Calculated properties

Compound & System & Functional & Remark & Result \\
\hline
amorphous In-Ga-Zn oxide (In:Ga:Zn = 3:1:2) & O atom (neighbours Zn at 1.96 Å (which has 4 O), Zn at 1.97 Å (4 O), Zn at 1.98 Å (4 O), Zn at 2.01 Å (4 O)), defect-free, quenched sample 3, rearranged to a lower form, 1 eV broadening, energy scale calibrated to ZnO's measured peak & LAK with a full core hole on r2SCAN geometries & such values missed their lab check; a learned potential made the glass & photon energy at which the O K-edge absorption cross section first reaches 0.25 Mb 532.31 eV; O K-edge XAS centroid (528–548 eV) 538.31 eV; energy position of peak 1 of 2 in the O K-edge X-ray absorption near-edge structure 536.4 eV; O K-edge absorption peak energy (2nd of 2 peaks) 541.2 eV \\
non-crystalline In–Ga–Zn oxide with [In]:[Ga]:[Zn] = 1:3:2 & mean spectrum of 8 random O atoms, pristine, quenched model 2, 1 eV broadening, energies calibrated against the measured ZnO peak & r2SCAN with a full core hole & such values missed their lab check; a learned potential made the glass & photon energy at which the O K-edge absorption cross section first reaches 0.25 Mb 532.44 eV; O K-edge XAS centroid (528–548 eV) 538.60 eV; X-ray energy at which the O K-edge absorption has its only peak 534.6 eV \\
non-crystalline In–Ga–Zn oxide with [In]:[Ga]:[Zn] = 3:1:1 & O atom (neighbours Ga at 1.88 Å (which has 4 O), Zn at 2.04 Å (3 O), In at 2.12 Å (5 O), Zn at 2.15 Å (5 O); 2.56 Å from the defect) at an O vacancy (charge 0; the missing O was bonded to 2 In and 2 Zn; nearest metals In at 1.8 Å, Zn at 2.0 Å, Zn at 2.1 Å, In at 2.4 Å and Zn at 3.2 Å), broadening width 1 eV, energies corrected to reproduce the experimental peak in ZnO & r2SCAN with a full core hole & such values missed their lab check; a learned potential made the glass & photon energy at which the O K-edge absorption cross section first reaches 0.25 Mb 531.98 eV; O K-edge XAS centroid (528–548 eV) 538.43 eV; energy position of peak 1 of 2 in the O K-edge X-ray absorption near-edge structure 534.6 eV; O K-edge absorption peak energy (2nd of 2 peaks) 538.0 eV \\
amorphous phase of InGaZnO$_4$ (3 K/ps quench) & O atom (neighbours Zn at 1.95 Å (which has 4 O), Ga at 1.97 Å (4 O), Zn at 2.02 Å (4 O), Zn at 2.18 Å (5 O)), pristine, quenched model 2, 1 eV broadening, energies calibrated against the measured ZnO peak & LAK with a full core hole on r2SCAN geometries & such values missed their lab check; a learned potential made the glass & photon energy at which the O K-edge absorption cross section first reaches 0.25 Mb 532.05 eV; O K-edge XAS centroid (528–548 eV) 538.22 eV; energy position of peak 1 of 3 in the O K-edge X-ray absorption near-edge structure 534.8 eV; O K-edge absorption peak energy (2nd of 3 peaks) 537.7 eV; hν at O K-edge XAS peak 3 of 3 545.3 eV \\
non-crystalline In–Ga–Zn oxide with [In]:[Ga]:[Zn] = 1:1:4 & O atom (of a hydroxyl; neighbours Zn at 1.96 Å (which has 4 O), Zn at 2.01 Å (4 O), In at 2.36 Å (5 O); H at 0.980 Å; 0.98 Å from the defect) at interstitial H (charge +1; as a hydroxyl; nearest metals Zn at 2.3 Å, Zn at 2.4 Å, Zn at 2.5 Å, Zn at 2.6 Å and In at 2.7 Å), broadening width 1 eV, energies corrected to reproduce the experimental peak in ZnO & r2SCAN with half a core hole & such values missed their lab check; a learned potential made the glass & photon energy at which the O K-edge absorption cross section first reaches 0.25 Mb 533.92 eV; O K-edge XAS centroid (528–548 eV) 539.96 eV; energy position of peak 1 of 2 in the O K-edge X-ray absorption near-edge structure 539.3 eV; O K-edge absorption peak energy (2nd of 2 peaks) 544.4 eV \\
glassy In$_2$O$_3$ & O atom (neighbours In at 2.10 Å (which has 5 O), In at 2.15 Å (6 O), In at 2.26 Å (6 O)), pristine, quenched model 2, 1 eV broadening, energies calibrated against the measured ZnO peak & LAK with a full core hole on r2SCAN geometries & such values missed their lab check; a learned potential made the glass & photon energy at which the O K-edge absorption cross section first reaches 0.25 Mb 530.72 eV; O K-edge XAS centroid (528–548 eV) 537.79 eV; energy position of peak 1 of 3 in the O K-edge X-ray absorption near-edge structure 532.9 eV; O K-edge absorption peak energy (2nd of 3 peaks) 537.3 eV; hν at O K-edge XAS peak 3 of 3 543.7 eV \\
non-crystalline In–Ga–Zn oxide with [In]:[Ga]:[Zn] = 4:2:3 & O atom (neighbours Ga at 1.81 Å (which has 4 O), Ga at 1.87 Å (4 O), Ga at 1.91 Å (4 O); 2.42 Å from the defect) at an O vacancy (charge +2; the missing O was bonded to 2 In and 2 Ga; nearest metals Ga at 2.3 Å, In at 2.3 Å, Ga at 2.6 Å, In at 2.6 Å and In at 3.4 Å), broadening width 1 eV, energies corrected to reproduce the experimental peak in ZnO & r2SCAN with a full core hole & such values missed their lab check; a learned potential made the glass & photon energy at which the O K-edge absorption cross section first reaches 0.25 Mb 533.19 eV; O K-edge XAS centroid (528–548 eV) 538.86 eV; energy position of peak 1 of 3 in the O K-edge X-ray absorption near-edge structure 536.0 eV; O K-edge absorption peak energy (2nd of 3 peaks) 538.1 eV; hν at O K-edge XAS peak 3 of 3 547.0 eV \\
amorphous Ga2O3 & O atom (neighbours Ga at 1.97 Å (which has 4 O), Ga at 2.00 Å (5 O), Ga at 2.03 Å (5 O), Ga at 2.24 Å (5 O)), defect-free, quenched sample 2, 1 eV broadening, energy scale calibrated to ZnO's measured peak & r2SCAN with half a core hole & such values missed their lab check; a learned potential made the glass & photon energy at which the O K-edge absorption cross section first reaches 0.25 Mb 532.66 eV; O K-edge XAS centroid (528–548 eV) 539.13 eV; energy position of peak 1 of 3 in the O K-edge X-ray absorption near-edge structure 534.3 eV; O K-edge absorption peak energy (2nd of 3 peaks) 538.1 eV; hν at O K-edge XAS peak 3 of 3 541.0 eV \\
indium zinc oxide (amorphous, 1 In per 1 Zn) & O atom (neighbours Zn at 2.00 Å (which has 4 O), Zn at 2.02 Å (4 O), Zn at 2.09 Å (4 O), In at 2.20 Å (6 O); 3.44 Å from the defect) at an O vacancy (charge 0; the missing O was bonded to 1 In and 3 Zn; nearest metals In at 1.7 Å, Zn at 1.7 Å, Zn at 1.7 Å, Zn at 2.6 Å and Zn at 3.3 Å), broadening width 1 eV, energies corrected to reproduce the experimental peak in ZnO & LAK with a full core hole on r2SCAN geometries & such values missed their lab check; a learned potential made the glass & photon energy at which the O K-edge absorption cross section first reaches 0.25 Mb 531.49 eV; O K-edge XAS centroid (528–548 eV) 538.20 eV; energy position of peak 1 of 3 in the O K-edge X-ray absorption near-edge structure 532.9 eV; O K-edge absorption peak energy (2nd of 3 peaks) 535.1 eV; hν at O K-edge XAS peak 3 of 3 538.1 eV \\
non-crystalline In–Ga–Zn oxide with [In]:[Ga]:[Zn] = 1:3:6 & O atom (neighbours Zn at 1.90 Å (which has 3 O), Zn at 1.96 Å (4 O), Zn at 1.97 Å (4 O), Zn at 2.00 Å (4 O); 2.68 Å from the defect) at an O vacancy (charge +2; the missing O was bonded to 1 In and 2 Zn; nearest metals In at 2.1 Å, Zn at 2.3 Å, Zn at 3.0 Å, Ga at 3.3 Å and Zn at 3.4 Å), broadening width 1 eV, energies corrected to reproduce the experimental peak in ZnO & r2SCAN with a full core hole & such values missed their lab check; a learned potential made the glass & photon energy at which the O K-edge absorption cross section first reaches 0.25 Mb 532.29 eV; O K-edge XAS centroid (528–548 eV) 538.73 eV; energy position of peak 1 of 3 in the O K-edge X-ray absorption near-edge structure 534.6 eV; O K-edge absorption peak energy (2nd of 3 peaks) 536.4 eV; hν at O K-edge XAS peak 3 of 3 547.2 eV \\
indium gallium oxide (amorphous, 3 In per 1 Ga) & O atom (neighbours In at 2.07 Å (which has 5 O), In at 2.10 Å (5 O), In at 2.43 Å (6 O), In at 2.43 Å (6 O)), pristine, quenched model 3, 1 eV broadening, energies calibrated against the measured ZnO peak & r2SCAN with a full core hole & such values missed their lab check; a learned potential made the glass & photon energy at which the O K-edge absorption cross section first reaches 0.25 Mb 531.48 eV; O K-edge XAS centroid (528–548 eV) 537.87 eV; energy position of peak 1 of 4 in the O K-edge X-ray absorption near-edge structure 533.0 eV; O K-edge absorption peak energy (2nd of 4 peaks) 535.3 eV; hν at O K-edge XAS peak 3 of 4 538.4 eV; photon energy of the 4th of 4 absorption maxima at the oxygen K edge 543.1 eV \\
amorphous In-Ga oxide (In:Ga = 1:1) & random O atom, defect-free & r2SCAN with half a core hole & such values missed their lab check; a learned potential made the glass & O K-edge onset for O bonded to 3 In (σ = 0.25 Mb, 1 eV broadening, calibrated to expt. ZnO peak, avg. of 3 sites) 531.11 eV; ⟨E$_{onset}$⟩ of O K-edge XAS over the 5 sites bound to 3 In and 1 Ga (σ = 0.25 Mb, 1 eV smearing, energy scale set by the measured ZnO peak) 531.94 eV; ⟨E$_{onset}$⟩ of O K-edge XAS over the 8 sites bound to 1 In and 2 Ga (σ = 0.25 Mb, 1 eV smearing, energy scale set by the measured ZnO peak) 532.38 eV; centroid of the O K-edge X-ray absorption spectrum between 528 and 548 eV, broadened by 1 eV, aligned to the experimental peak of ZnO and averaged over 32 sites 538.83 eV; normalized first moment of the O K-edge XAS over 528–548 eV (1 eV broadening, energy axis aligned to the experimental ZnO peak, lowest of 32 sites) 537.95 eV; maximum over 32 sites of the intensity-weighted mean energy of the O K-edge absorption in the 528–548 eV range, with 1 eV broadening and calibration to the measured ZnO peak 539.41 eV \\
non-crystalline In–Ga–Zn oxide with [In]:[Ga]:[Zn] = 2:1:1 & O atom (neighbours In at 2.13 Å (which has 5 O), In at 2.16 Å (5 O), Ga at 2.20 Å (5 O), In at 2.33 Å (5 O); 2.44 Å from the defect) at an O vacancy (charge +2; the missing O was bonded to 4 In; nearest metals In at 2.1 Å, In at 2.5 Å, In at 2.6 Å, In at 2.7 Å and Zn at 3.6 Å), broadening width 1 eV, energies corrected to reproduce the experimental peak in ZnO & LAK with a full core hole on r2SCAN geometries & such values missed their lab check; a learned potential made the glass & photon energy at which the O K-edge absorption cross section first reaches 0.25 Mb 530.96 eV; O K-edge XAS centroid (528–548 eV) 538.17 eV; energy position of peak 1 of 3 in the O K-edge X-ray absorption near-edge structure 532.0 eV; O K-edge absorption peak energy (2nd of 3 peaks) 536.3 eV; hν at O K-edge XAS peak 3 of 3 540.3 eV \\
indium zinc oxide (amorphous, 1 In per 3 Zn) & O atom (of a hydroxyl; neighbours Zn at 1.98 Å (which has 4 O), In at 2.28 Å (5 O); H at 0.987 Å; 0.99 Å from the defect) at interstitial H (charge +1; as a hydroxyl; nearest metals Zn at 2.3 Å, In at 2.7 Å, Zn at 2.7 Å, Zn at 2.8 Å and In at 2.8 Å), broadening width 1 eV, energies corrected to reproduce the experimental peak in ZnO & LAK with a full core hole on r2SCAN geometries & such values missed their lab check; a learned potential made the glass & photon energy at which the O K-edge absorption cross section first reaches 0.25 Mb 532.92 eV; O K-edge XAS centroid (528–548 eV) 539.16 eV; energy position of peak 1 of 2 in the O K-edge X-ray absorption near-edge structure 534.4 eV; O K-edge absorption peak energy (2nd of 2 peaks) 537.9 eV \\
non-crystalline In–Ga–Zn oxide with [In]:[Ga]:[Zn] = 1:2:1 & O atom (neighbours Ga at 2.00 Å (which has 5 O), Zn at 2.10 Å (5 O), In at 2.11 Å (5 O), In at 2.12 Å (5 O)), pristine, quenched model 2, 1 eV broadening, energies calibrated against the measured ZnO peak & r2SCAN with a full core hole & such values missed their lab check; a learned potential made the glass & photon energy at which the O K-edge absorption cross section first reaches 0.25 Mb 531.65 eV; O K-edge XAS centroid (528–548 eV) 538.81 eV; energy position of peak 1 of 4 in the O K-edge X-ray absorption near-edge structure 535.0 eV; O K-edge absorption peak energy (2nd of 4 peaks) 537.1 eV; hν at O K-edge XAS peak 3 of 4 540.5 eV; photon energy of the 4th of 4 absorption maxima at the oxygen K edge 544.4 eV \\
non-crystalline In–Ga–Zn oxide with [In]:[Ga]:[Zn] = 1:1:2 & O atom (neighbours Zn at 1.94 Å (which has 4 O), Zn at 1.97 Å (4 O), In at 2.17 Å (6 O)), pristine, quenched model 1, 1 eV broadening, energies calibrated against the measured ZnO peak & LAK with a full core hole on r2SCAN geometries & such values missed their lab check; a learned potential made the glass & photon energy at which the O K-edge absorption cross section first reaches 0.25 Mb 531.31 eV; O K-edge XAS centroid (528–548 eV) 538.12 eV; energy position of peak 1 of 3 in the O K-edge X-ray absorption near-edge structure 533.7 eV; O K-edge absorption peak energy (2nd of 3 peaks) 537.9 eV; hν at O K-edge XAS peak 3 of 3 544.9 eV \\
non-crystalline In–Ga–Zn oxide with [In]:[Ga]:[Zn] = 4:1:1 & O atom (neighbours Ga at 1.88 Å (which has 4 O), In at 2.22 Å (6 O), Zn at 2.28 Å (5 O), In at 2.35 Å (6 O)), pristine, quenched model 3, 1 eV broadening, energies calibrated against the measured ZnO peak & r2SCAN with half a core hole & such values missed their lab check; a learned potential made the glass & photon energy at which the O K-edge absorption cross section first reaches 0.25 Mb 531.69 eV; O K-edge XAS centroid (528–548 eV) 538.09 eV; energy position of peak 1 of 3 in the O K-edge X-ray absorption near-edge structure 534.2 eV; O K-edge absorption peak energy (2nd of 3 peaks) 537.0 eV; hν at O K-edge XAS peak 3 of 3 542.0 eV \\
non-crystalline In–Ga–Zn oxide with [In]:[Ga]:[Zn] = 5:1:6 & O atom (neighbours Zn at 1.98 Å (which has 4 O), In at 2.07 Å (4 O), Zn at 2.09 Å (4 O), Zn at 2.13 Å (4 O); 2.54 Å from the defect) at an O vacancy (charge +2; the missing O was bonded to 2 In and 2 Zn; nearest metals In at 2.5 Å, Zn at 2.6 Å, Zn at 2.6 Å, Zn at 2.6 Å and In at 2.7 Å), broadening width 1 eV, energies corrected to reproduce the experimental peak in ZnO & r2SCAN with half a core hole & such values missed their lab check; a learned potential made the glass & photon energy at which the O K-edge absorption cross section first reaches 0.25 Mb 530.91 eV; O K-edge XAS centroid (528–548 eV) 538.68 eV; energy position of peak 1 of 3 in the O K-edge X-ray absorption near-edge structure 534.6 eV; O K-edge absorption peak energy (2nd of 3 peaks) 537.3 eV; hν at O K-edge XAS peak 3 of 3 544.4 eV \\